DFT results

When a complex of a hafnium dopant on a zirconium site and a magnesium dopant on a zirconium site (Hf(Zr)–Mg(Zr)) in monoclinic ZrO2 in #14 (charge -1, spin 1/2, about C1 symmetry, nucleus: Zr with 7 O at 2.03 to 2.25 Å, 2.2 Å from the atom with the most spin) is calculated with HSE06 (remark: this charge is never the stable one; the isotropic part is numerically unsure by about 3 MHz; the isotropic part lacks core polarization), the isotropic ⁹¹Zr HFCC is 11.3 MHz.